Compound & Space group & Case & Functional & Result \\
\hline
WNbSe4 & P-6m2 & - & r2SCAN & near-Fermi-level density of states (DOS, window half-width ≈ 0.2 eV) 0.460 states/eV per atom \\
alpha-SnO & P4/nmm & -1.5% biaxial strain in the (001) plane & LDA & near-Fermi-level density of states (DOS, window half-width ≈ 0.2 eV) 0.053 states/eV per atom; strain energy per atom 4.143 meV per atom; avg. in-plane stress (+ = tension) -2.677 GPa \\